Simulation summary

Formula  Symmetry  Functional  Remark  Bulk modulus [GPa]
Y6Sb3Te2Se  C2/m  DFT (PBEsol)  -  70
SbNO  I2_12_12_1  DFT (PBEsol)  -  21
CuRuLaB2  I-4m2  DFT (PBEsol)  -  133
ScBi2S4Br  C2/m  PET-MAD-S 1.6 (machine-learned potential)  -  31
CdMn2Y  R3m  MACE-MPA-0 (machine-learned potential)  -  71
Mg3Cu6AlGa2  C2/m  PET-OMAD-S (machine-learned potential)  -  91
TlScZnSSe3  P1  SevenNet-l3i5 (machine-learned potential)  -  22
Ca2La4Sn2CN  I4/mmm  DFT (PBEsol)  -  68
Ca2ThS4  Cmmm  DFT (PBEsol)  -  40
KBSiS4  I-4  SevenNet-l3i5 (machine-learned potential)  -  40
W7Ti2  P-3m1  MACE-MPA-0 (machine-learned potential)  -  296
Cu6Pt5Co  P-62m  DFT (r2SCAN)  doubtful  206
AlGaSc2N4  I-4  PET-OMat-S (machine-learned potential)  -  155
RhNaS2  P-3m1  SevenNet-0 (machine-learned potential)  -  64
PtSnS3Se  C2/m  DFT (PBEsol)  -  43
Ga3AlMn2Ti2  I4mm  DFT (PBEsol)  -  133